Simulation summary

formula & symmetry & functional & result \\
\hline
triclinic FeVO4 & P-1 & r²SCAN+U & lowest optical vibration at Γ 72 cm⁻¹ \\
Y3SbTe6 & C2/m, #12 & r²SCAN+rVV10 & lowest optical vibration at Γ 46 cm⁻¹; highest vibration at Γ, with the longitudinal shift 196 cm⁻¹; mean frequency of the polar vibrations 65 cm⁻¹ \\
Sn7Te3S10Cl8 & P1, #1 & r²SCAN+rVV10 & lowest optical vibration at Γ 8 cm⁻¹; highest vibration at Γ, with the longitudinal shift 405 cm⁻¹ \\